Computed values

tetragonal Pb1 Se2 Zn1 (space group P4/mmm) was studied in HSE06, where its bulk modulus B<sub>0</sub> equals 57 GPa.